First-principles data

r²SCAN run on Ba2CaLaBi3 (P213) finished: crystal density = 6.59 g/cm³, formation energy with respect to competing phases = 53 meV atom⁻¹, E_coh per atom = 3.59 eV per atom
r²SCAN run on CuIn₅S₈ thiospinel finished: crystal density = 4.81 g/cm³, formation energy with respect to competing phases = -7 meV atom⁻¹, E_coh per atom = 3.56 eV per atom; vs observed: Cu0.5In2.5S4 (alloy, spinel, Fd-3m): density 4.85 g/cm³ (X-ray density)
r²SCAN run on W₂B₂O₉ (No. 35) finished: crystal density = 4.14 g/cm³, formation energy with respect to competing phases = 66 meV atom⁻¹, E_coh per atom = 6.48 eV per atom
r²SCAN run on LiCuC₄O₄ (No. 82) finished: crystal density = 2.24 g/cm³, E_coh per atom = 5.45 eV per atom
r2SCAN+rVV10 run on YTe5 (P4/nmm) finished: crystal density = 6.31 g/cm³, formation energy with respect to competing phases = 59 meV atom⁻¹, E_coh per atom = 3.47 eV per atom, density of states at the Fermi level = 0.41 per eV per atom
r²SCAN run on Rb₃Ga₅Al₄ (No. 119) finished: crystal density = 3.88 g/cm³, formation energy with respect to competing phases = 13 meV atom⁻¹, E_coh per atom = 2.70 eV per atom
r2SCAN+D3 run on NaNH₂ (No. 59) finished: crystal density = 1.79 g/cm³, formation energy with respect to competing phases = -80 meV atom⁻¹; vs observed: NaNH2 (Fddd): density 1.4 g/cm³
r²SCAN run on NaAgPdCl6 (P312) finished: crystal density = 3.70 g/cm³, E_coh per atom = 2.64 eV per atom